compound	space group	method	remark	maximum polar-mode LO frequency ωLO [cm^-1]
strontium selenite	#62	r2SCAN meta-GGA	-	821
F6OSr4	#137	r2SCAN meta-GGA	-	461
AgSbO(SeO3)2	Cmcm	r²SCAN and r²SCAN+rVV10	has imaginary modes	879
Ba6ZrS8	Fm-3m	r²SCAN and r²SCAN+rVV10	-	285
O9V3Zr	#9	r²SCAN+U and HSE06	-	1018
As2HKO6	#14	r2SCAN meta-GGA	-	3266
C12H6MnN2O4	#15	r²SCAN+rVV10 and HSE06	-	3209
iron(II) sulfite	#62	r²SCAN+U and HSE06	-	989
Cr2O6SnSr	#146	r²SCAN+U and HSE06	-	729
Ga2S2Se	#9	r2SCAN meta-GGA	-	422
CaO6SbTa	#163	r2SCAN meta-GGA	-	715
tetragonal double perovskite AgAuCl6Cs2	-	r²SCAN and r²SCAN+rVV10	-	328